Simulation summary

Within r²SCAN+rVV10, the reaction [C2H2N3]H* + MoCl5 → [C2H2N3]MoCl4* + HCl at a full inhibitor layer of 1,2,4-triazole (bound by triazole + OH* → C2H2N3* + H2O; 2.7 per nm²), less one molecule per cell, on amorphous Al2O3 with 7.2×10¹⁴ OH/cm² (1.11 nm² cell) (remark: not checked against measurements; one patch of a glass that a learned potential made; the slab has a lower form) is found to have a reaction energy (from the separated reactants to the separated products) of 1.08 eV.
Within r²SCAN+rVV10, a free-standing (101) film of 8 cation layers cut from polar orthorhombic (Pca21) ZrO2 (polar axis c, in-plane lattice relaxed, with areas as cut, with 1 × (OH⁻ added on the positive face and H⁺ added on the negative face) per 37 Å² cell) (remark: the same calculation in HSE06 missed its lab check; sensitive to the arrangement of H; the k-mesh can miss a band edge) is found to have an ionisation energy (from the bulk band edge, polarization's positive face) of 6.19 eV and an ionisation energy (from the bulk band edge, polarization's negative face) of 6.28 eV.
Within ωB97M-V//ωB97X-D3(BJ), gaseous IrI (name: iridium monoiodide) is found to have a Ir 5d share of the orbital emptied by vertical ionization of 83 %, a I 5p share of the orbital emptied by vertical ionization of 16 % and a root-mean-square radius of the orbital emptied by vertical ionization of 1.5 Å.
An O atom (of a hydroxyl; neighbours Ga at 1.94 Å (which has 4 O), In at 2.29 Å (5 O), In at 2.59 Å (6 O); H at 0.976 Å; 0.98 Å from the defect) at an O vacancy holding two H (charge +2; as one H on metal and a hydroxyl; the missing O was bonded to 2 In, 1 Ga and 1 Zn; nearest metals Ga at 1.9 Å, Zn at 2.1 Å, In at 2.3 Å, In at 2.5 Å and Zn at 3.3 Å) in amorphous phase of InGaZnO4 (3 K/ps quench) was studied in r2SCAN meta-GGA (remark: not checked against measurements; a learned potential made the glass; without the cell's charged background, about 0.2 eV higher per unit of positive charge; with the core hole its sign may differ), where its initial-state O 1s binding-energy shift (relative to its element's mean in the defect-free film) equals 1.29 eV and its initial-state O 1s binding-energy shift (relative to the same atom without the defect) equals 1.45 eV.
Within r²SCAN+rVV10, a C atom (in C3H10HfNO2; bonded to 2 H, N and C) of the adsorbed product of the step O-Hf(NEtMe)2(OH)* + H2O → O-Hf(NEtMe)(OH)2* + HNEtMe (earlier: Hf(NEtMe)4 binds at O-H and loses NEtMe as HNEtMe, then H2O replaces the grafted group's NEtMe with OH, releasing HNEtMe) on α-cristobalite SiO2(101) surface with 4.9 single silanol groups per nm² (coverage 0.61 per nm²) (remark: the product may have lower forms) is found to have a shortest bond length C-H of 1.09 Å, a longest bond length C-H of 1.10 Å, a bond length C-N of 1.46 Å, a bond length C-C of 1.53 Å and a height above the adsorbate-free surface's top heavy atom of 3.8 Å.
The reaction N-[C3H7Cl2Si]* + HfCl4 → N-HfCl3* + [C3H7Cl2Si]Cl at a full inhibitor layer of trichloro(propyl)silane (bound by Si(nPr)Cl3 + H* → SiC3H7Cl2* + HCl; 2.6 per nm²) on amorphous Si3N4 with surface densities of 4.3 NH2 and 4.3 NH per nm² (1.16 nm² cell) was studied in ωB97M-V//r²SCAN+rVV10 (remark: not checked against measurements; a higher saddle may lie on the way; its edge-sharing tetrahedra may be unusually reactive; one patch of a glass that a learned potential made; the slab has a lower form), where its transition-state energy (relative to the separated reactants) equals 2.14 eV and its activation barrier (from the adsorbed state) equals 2.92 eV.
Within r²SCAN ΔSCF on r²SCAN+rVV10 geometries, an N atom (in C2H6N; bonded to 2 C, and to Si of the surface) of the adsorbed product of the step Si-H* + HfCp(NMe2)3 → Si-NMe2* + HfH(C5H5)(NMe2)2 on Si(100)-(2×1) with two H atoms per dimer, one at each end (coverage 0.85 per nm²) (remark: not checked against measurements; the product may have lower forms) is found to have a core-level N 1s binding-energy shift (relative to N bonded to 2 C and Hf in gaseous HfCp(NMe2)3) of -0.14 eV, an initial-state part of the N 1s shift (relative to N bonded to 2 C and Hf in gaseous HfCp(NMe2)3) of 1.11 eV and a final-state (screening) part of the N 1s shift (relative to N bonded to 2 C and Hf in gaseous HfCp(NMe2)3) of -1.25 eV.
Within r²SCAN ΔSCF, an O atom (neighbours Ga at 1.92 Å (which has 6 O), In at 2.01 Å (5 O), In at 2.28 Å (6 O); 2.87 Å from the defect) at an O vacancy holding one H (charge +1; as H on metal; the missing O was bonded to 1 In, 1 Ga and 2 Zn; nearest metals Zn at 1.9 Å, Zn at 1.9 Å, In at 2.3 Å, Ga at 2.9 Å and Ga at 3.6 Å) in amorphous In-Ga-Zn oxide (In:Ga:Zn = 1:1:2) (remark: not checked against measurements; a learned potential made the glass; without the cell's charged background, about 0.2 eV higher per unit of positive charge) is found to have a core-level O 1s binding-energy shift (relative to its element's mean in the defect-free film) of -0.93 eV.
Within rev-vdW-DF2, CH3C(O)NC* → CH2C(O)NC* + H* on Ru(10-15) is found to have a C-H distance in the transition state (breaking bond) of 1.55 Å, a magnitude of the transition state's imaginary frequency (rigid slab) of 916 cm-1, a net Bader charge on the adsorbate in the transition state of -1.08 e and a zero-point correction to the forward barrier of -0.16 eV.
The reaction O-H* + SiPh(OMe)3 → O-SiPh(OMe)2* + MeOH (SiPh(OMe)3 = trimethoxy(phenyl)silane) on amorphous HfO2 with 6.7×10¹⁴ OH/cm² (1.19 nm² cell) was studied in r²SCAN+rVV10 (remark: one patch of a glass that a learned potential made), where its length of the new Si-O bond in the product equals 1.62 Å.
SnSr (space group Cmcm, No. 63) (axes c < a < b) was studied in RPBE + Boltzmann transport with electron-phonon scattering (remark: the same calculation in r2SCAN missed its lab check), where its phonon-limited resistivity at 295 K (along a) equals 41.2 μΩ cm, its phonon-limited resistivity at 295 K (along b) equals 89.0 μΩ cm, its phonon-limited resistivity at 295 K (along c) equals 30.2 μΩ cm, its phonon-limited resistivity at 295 K (from the conductivity's mean over directions) equals 43.7 μΩ cm and its electron mean free path at 295 K, as ρλ over the phonon-limited resistivity equals 7.95 nm.
Within transition-state theory on HSE06-D3(BJ)//r²SCAN+rVV10, the reaction GeCl4 → GeCl3* + Cl* on bare Si0.5Ge0.5(100), with buckled dimers (p(2×2)) (1.22 nm² cell, gas at 10 Pa) (remark: r2SCAN+rVV10 missed its lab check on sticking probabilities; a lower path may exist; one random arrangement of the alloy) is found to have a log10 of the net rate per site in s⁻¹, ignoring competing reactions (150 °C) of 4.2, a log10 of the net rate per site in s⁻¹, ignoring competing reactions (250 °C) of 3.8, a log10 of the net rate per site in s⁻¹, ignoring competing reactions (350 °C) of 3.4 and a log10 of the net rate per site in s⁻¹, ignoring competing reactions (450 °C) of 3.1.
The reaction N(g) → N(surface) on N-covered Mo(110) at a coverage of 10.7 N atoms/nm², starting from the clean surface (0.84 nm² cell) was studied in rev-vdW-DF2//r²SCAN+rVV10 (remark: r2SCAN+rVV10 missed its lab check; a rebuilt layer, which a real surface needn't reach), where its mean reaction energy (from zero up to this coverage) equals -6.68 eV.
Within r2SCAN meta-GGA, Ni-doped tetragonal (P42/nmc) Hf0.5Zr0.5O2 with Ni on 9.38% of cation sites and compensating vacancies on 4.69% of O sites (stress-free, one quasi-random Zr15Hf14Ni3O61 cell) (remark: the same calculation in r2SCAN+rVV10 missed its lab check; the tetragonal cell is distorted, and is tetragonal only on average; the atoms moved further after the cell was relaxed, which leaves some stress) is found to have a mean static permittivity (at fixed strain) of 27.1, a lowest principal static permittivity (at fixed strain) of 20.4, a middle principal static permittivity (at fixed strain) of 30.0 and a highest principal static permittivity (at fixed strain) of 31.1.
Within ωB97X-D3(BJ), gaseous MoH(SiHCl2)(CO)5 is found to have a dipole moment of 2.56 D.
anatase TiO2 with 4 Mg for Ti and 8 Ta for Ti in 12 formula units (lowest arrangement found, stress-free, space group P-1) was studied in DFT (PBEsol) (remark: not checked against measurements), where its lowest zone-center optical phonon (36-atom cell, no LO-TO splitting) equals 62 cm-1 and its highest zone-center optical phonon (36-atom cell, no LO-TO splitting) equals 911 cm-1.